First-principles data

- wurtzite ZnO (P63mc, #186), defect pair of an O vacancy and a Zn vacancy (V_O–V_Zn), charge +2, spin 1, about Cs symmetry, nucleus: Zn with 4 O at 1.93 to 2.00 Å, 2.0 Å from the atom with the most spin, mean of 2 alike: HSE CQ(⁶⁷Zn) 15.5 MHz, EFG asymmetry (Vxx − Vyy)/Vzz 0.42, integrated spin magnetization in the atom's Voronoi volume 0.006 electrons, s-projected spin magnetization within the atom's PAW sphere -0.005 electrons, p-projected spin magnetization within the atom's PAW sphere -0.006 electrons, d-orbital spin population in the atom's PAW sphere 0.017 electrons
- InGaZnO4 (P2/m), Sb on Ga's site, Ga and Zn ordered in rows, charge +1, spin 1/2, about Cs symmetry, nucleus: Zn with 4 O at 1.95 to 2.03 Å, 3.25 Å from the atom with the most spin, mean of 2 alike: HSE (remark: this charge is never the stable one) CQ(⁶⁷Zn) 10.9 MHz, EFG asymmetry (Vxx − Vyy)/Vzz 0.20, integrated spin magnetization in the atom's Voronoi volume 0.013 electrons, s-projected spin magnetization within the atom's PAW sphere 0.001 electrons